formula; space group; case; functional; remark; result
(0001) surface of β-Si3N4 terminated by OH (6.0 nm⁻²) and NH (6.0 nm⁻²); -; etch step (*N)2(*NH)SiF + HF(g) + NH3(g) → (*N)(*NH)SiF2 + *NH + NH3(g) (HF breaking the Si-N back bond (to *N), with NH3 as the proton's relay), 1.50 nm² surface cell; HSE06-D3(BJ)//r2SCAN+rVV10 with a ωB97M-V cluster correction; "r2SCAN+rVV10 missed its lab check on barriers; a better way to the gas may need less; the surface is metastable, as it has a lower form"; overall energy barrier (largest increase from any state to a subsequent one, including desorption) 1.22 eV
4H-CSi; -; Si self-interstitial, M_tot = 1 μ_B at q = -1, M_tot = 0 μ_B at q = -2; DD-r2SCAN; "one charge is never the lowest (negative U); the carrier changes its orbital on the way; such barriers missed their lab check, and real ones can be far lower"; "ΔEb for electron capture, q = -1 (classical, from potential energy curves along the configuration coordinate) 0.00 eV; Marcus electron-capture barrier, q = -1 0.00 eV"
reaction Mo(N(CH3)2)N* → Mo(N(CH3)2)* + N* on Mo/N-terminated β-Mo2N(001); -; -; optB88-vdW//rev-vdW-DF2; this method puts whole depositions too far uphill; ΔE_rxn (species adsorbed separately) 0.46 eV
gaseous Co(SiH2Cl)Cl; -; -; PBE0-D3(BJ)//ωB97X-D3(BJ); -; energy of the doublet relative to the quartet 30.3 kJ/mol
Br_Al in CuAl2(001) (θ phase, Al termination, depth 4.7 Å); -; -; rev-vdW-DF2; -; "h_Br above the clean-surface top atomic plane -4.54 Å; displacement Δr of Br from its nominal lattice site 0.29 Å; closest bromine–aluminum contact distance 2.67 Å; closest bromine–copper contact distance 2.75 Å; atoms-in-molecules (AIM) charge of bromine -0.73 e; maximum host-atom displacement Δr_max 0.28 Å"
bixbyite In2O3; Ia-3; H in an interstitial position, C1-symmetric defect with net charge +1; PBEsol at r2SCAN's lattice; -; "d(H–O) at the defect 1.012 Å; H···O distance from the defect H atom to the nearest acceptor it points toward 1.71 Å"
Si at the Σ5 (310)[001] symmetric tilt grain boundary in bcc Mo; -; sitting substitutionally on Mo positions, solute excess counted as 3.19 solute atoms per nm²; r2SCAN + Landauer transport; "this method missed its lab check on pure metals' clean boundaries; the solute changed the boundary's structure"; "ΔγGB (specific resistance change from the clean GB) 0.327 fΩ m²; RA product 0.993 fΩ m²; mean electron reflection probability 54.9 %; G/A (Landauer) 0.5532 ×10¹⁵ S/m²"
a-In–Ga–Zn–O with cation ratio In:Ga:Zn = 3:1:1; -; "In atom (bonded to 6 O; 3.46 Å from the defect) at an O vacancy holding one H (charge -1; as H on metal; the missing O was bonded to 3 In and 1 Ga; nearest metals Ga at 1.7 Å, In at 2.4 Å, In at 2.6 Å, In at 2.9 Å and In at 3.4 Å)"; r²SCAN; "such values missed their lab check, which had only other elements; a learned potential made the glass; it may ionize in a larger cell; metals trap two of the electrons, and in HSE06 such forms are almost never as stable as charge +1; includes a lasting rearrangement of the glass"; "quadrupole coupling constant C_Q of ¹¹⁵In 189 MHz; EFG asymmetry parameter η 0.79"
β-ZrF4 (100) surface; -; ligand transfer F* + SiCl4 → Cl* + SiFCl3, which hands Cl to a top Zr atom (originally bonded to 6 F), 1.54 nm² surface cell; r2SCAN+rVV10; not checked against measurements; "ΔE_ads before reaction (negative if bound) -0.56 eV; reaction energy to the adsorbed products, referenced to the separated reactants, excluding desorption -0.73 eV; ΔE (separated reactants → separated products, most stable surface structure found) -0.29 eV"
the gas-phase ion-pair formation e⁻ + ScMe → Sc⁺ + CH3⁻ + e⁻; -; -; r2SCAN-D4//ωB97X-D3(BJ); "not checked against measurements; an electronic state is unsure"; Eth (thermochemical, 0 K) 8.71 eV
m-HfO2; -; vanadium-for-Hf substitution, charge +1, atom: O with 1 V at 1.76 Å and 2 Hf at 2.23 to 2.27 Å, 1.8 Å from the defect; HSE06 ΔSCF on r2SCAN geometries; such values missed their lab check; "O 1s BE shift referenced to the same crystallographic site in the pristine host 1.01 eV; O 1s binding energy minus its site-averaged value in the defect-free lattice 0.75 eV"
(2×2) phase of fcc-site O on Ir(111) at 1/4 ML coverage; -; "surface Ir atom (bonded to 9 Ir, and to N of the adsorbate; 1.2 Å below the adsorbate-free surface's top heavy atom) beside intact adsorbed benzotriazole, at a coverage of 0.98/nm²"; r2SCAN on r2SCAN+rVV10 geometries; -; "Bader charge on Ir in the ground state 0.15 e; q_Bader(Ir) with the core hole (hole charge included) -0.02 e"
otherwise H-covered Si(001)-2×1; -; reaction Ge2H6(g) → Ge2H5* + H* (dissociative adsorption) at the two atoms of one dimer (bare Ge and bare Ge), 2.36 nm² cell; transition-state theory on HSE06-D3(BJ)//r2SCAN+rVV10; r2SCAN+rVV10 missed its lab check on barriers; "log10 of the number of barrier crossings per second per free site from the gas at 1 Torr, 400 °C 2.1; log10 of the number of barrier crossings per second per free site from the gas at 1 Torr, 600 °C 2.0; log10 of the number of barrier crossings per second per free site from the gas at 1 Torr, 800 °C 2.0; log10 of the number of barrier crossings per second per free site from the gas at 1 Torr, 1000 °C 2.1; base-10 logarithm of the rate constant (s⁻¹) at 400 °C, with the adsorbed state as the initial state 8.2; base-10 logarithm of the rate constant (s⁻¹) at 600 °C, with the adsorbed state as the initial state 9.1"
Si2N2O; Cmc21; P on Si's site next to interstitial H, charge +1, spin 1/2, about C1 symmetry, nucleus: P with 1 O at 1.55 Å and 3 N at 1.64 Å, part of the defect, 3.09 Å from the atom with the most spin; DD-PBE0 on HSE06 geometries; this charge is never the stable one; Voronoi atomic spin population ρ 0.000 electrons
gas-phase electron-impact dissociative ionization e + TaFCl → TaCl⁺ + F + 2e; -; -; CCSD(T)//ωB97X-D3(BJ); "not checked against measurements; a ground state's spin is unsure"; Eth (thermochemical, 0 K) 14.12 eV
inward diffusion of F at the Al(111) surface; -; 2.0 F atoms/nm², from its most stable site on the surface to that up to 2.15 Å deep; BEEF-vdW on rescaled rev-vdW-DF2 geometries; "not checked against measurements; has an imaginary mode, so a lower structure may lie near"; overall energy barrier without zero-point correction 2.05 eV
α-cristobalite SiO2(101) surface with 4.9 Si-CH3 groups per nm²; -; "C atom (in C5H8O2; bonded to H and 2 C) of reacted acetylacetone (enol) (turned into C6H11O2 (with CH3 from the slab, on Si)), at a coverage of 0.61/nm²"; PBEsol ΔSCF on r2SCAN+rVV10 geometries; "not checked against measurements; other products may be lower"; C 1s core-level shift (CLS) referenced to the C with H and 2 C as bonded neighbors in an isolated Hacac molecule -1.45 eV
aqueous half-reaction [RuF(OH)4(H2O)]⁻ + H⁺ + e⁻ ⇌ [RuF(OH)3(H2O)2]⁻; -; -; r2SCAN-D4/SMD//B3LYP-D4 with 12 explicit outer waters; "the method's mean absolute error on like measurements is 0.30 V; a structure keeps a stray imaginary mode"; E°_red (vs. SHE) 0.09 V
amorphous InGaZnO4 generated with a cooling rate of 3 K/ps; -; "In atom (neighbours O at 2.05, 2.10, 2.12, 2.15 and 2.25 Å; nearest metal Ga at 3.02 Å; 2.12 Å from the defect) at an O vacancy (charge +2; the missing O was bonded to 1 In, 1 Ga and 2 Zn; nearest metals Ga at 1.9 Å, In at 2.1 Å, Zn at 2.5 Å, Zn at 2.5 Å and In at 3.7 Å)"; HSE06 ΔSCF on r2SCAN geometries; "not checked against measurements; a learned potential made the glass; without the cell's charged background, about 0.2 eV higher per unit of positive charge"; In 3d binding energy relative to the average for indium in the defect-free film 0.29 eV
Y on N's site in free-standing monolayer h-BN; -; -; rev-vdW-DF2; -; favoured charge state q for EF in the middle of the gap 0.00 e
abstraction reaction SiH2Cl2 + H → SiHCl2 + H2 in the gas phase; -; -; PW6B95-D3(BJ)//ωB97X-D3(BJ); the same calculation in ωB97M-V missed its lab check on activation energies; 298 K activation enthalpy for the doublet channel measured from the separated-reactant asymptote 4.6 kJ/mol
a-In–Ga–Zn–O with cation ratio In:Ga:Zn = 1:1:2; -; "O atom (of a hydroxyl; neighbours In at 2.17 Å (which has 5 O), Zn at 2.26 Å (6 O), In at 2.27 Å (5 O); H at 0.971 Å; 0.97 Å from the defect) at interstitial H (charge +1; as a hydroxyl; nearest metals In at 2.5 Å, In at 2.6 Å, Zn at 2.7 Å, In at 2.8 Å and Zn at 2.8 Å)"; LAK on r2SCAN geometries; "such values missed their lab check; a learned potential made the glass"; "electric quadrupole coupling constant C_Q of the O-17 nucleus -6.79 MHz; EFG asymmetry parameter η 0.19"
bare, unpassivated (110) RuAl; -; F atom (bonded to Al and Ru of the surface) of reacted XeF2 (split into Xe (on Ru), F (on Al) and F (on Al and Ru)), at a coverage of 1.00/nm²; PBEsol ΔSCF on r2SCAN+rVV10 geometries; "not checked against measurements; other products may be lower"; F 1s core-electron binding energy shift (ΔCEBE) relative to F bound to Xe in an isolated XeF2 molecule once the adsorbate-free substrate's work function is added -2.52 eV
BNaPt3; P6/mmm; r²SCAN geometry; LAK + Boltzmann transport with a constant mean free path; the same calculation in r2SCAN missed its lab check; "effective carrier density derived from the magnitude of the averaged Hall coefficient at 295 K 17.1 ×10²² cm⁻³; Hall mobility per nm of mean free path at 295 K 0.271 cm²/(V s)"